Calculated properties

free-standing (111) slab of polar orthorhombic (Pca21) HfO2 with 6 cation layers, polar axis c, with 1 × (OH⁻ added on the positive face and H⁺ added on the negative face), doped with 1 Ti for Hf per 45 Å² cell, dopants in the outermost cation layer at the polarization's negative face / PBEsol on r2SCAN+rVV10 geometries (remark: the same calculation in r2SCAN+rVV10 missed its lab check) / E_segr relative to Ti in the middle of the slab (negative means segregation is preferred): -0.267 eV per Ti
free-standing (010) slab of polar orthorhombic (Pca21) Hf0.5Zr0.5O2 with 6 cation layers, polar axis c, Hf and Zr in alternate planes, 2×1 cell, bare, doped with 1 Ti for Hf per 53 Å² cell, dopants in the outermost cation layer / r2SCAN on r2SCAN+rVV10 geometries (remark: the same calculation in r2SCAN+rVV10 missed its lab check) / E_segr relative to Ti in the middle of the slab (negative means segregation is preferred): -0.637 eV per Ti